r2SCAN meta-GGA run on Sr-Zn-In compound SrZnIn4 (space group #63) finished: L* = 89, a* (CIELAB colour) = 1, yellowness (b*) = 1, C* (CIELAB color) = 1
r2SCAN meta-GGA run on Y4Ni3Pt (space group Pm) finished: ε2 at 0.5 eV excluding the intraband (Drude) term = 43, ε2 at 0.75 eV excluding the intraband (Drude) term = 49, ε2 at 1 eV excluding the intraband (Drude) term = 35, ε2 at 1.25 eV excluding the intraband (Drude) term = 32, ε2 at 1.5 eV excluding the intraband (Drude) term = 27, ε2 at 2 eV excluding the intraband (Drude) term = 20
r2SCAN meta-GGA run on Rb3YF6 (rubidium yttrium fluoride) (space group #139) finished: n-type DOS effective mass = 0.59 m_e, conduction band effective density of states Nc at 300 K = 1.1e+19 cm⁻³, splitting between the lowest and second-lowest conduction bands = 2.41 eV, hole effective mass = 1.9 m_e, hole DOS effective mass = 19 m_e, 300 K effective density of valence-band states NV = 2e+21 cm⁻³
r2SCAN+rVV10 run on RaCrS2 (radium chromium sulfide) (space group #129) finished: avg. Bader vol. (Ra) = 30.1 Å3, avg. Bader vol. (Cr) = 12.1 Å3, avg. Bader vol. (S) = 29.0 Å3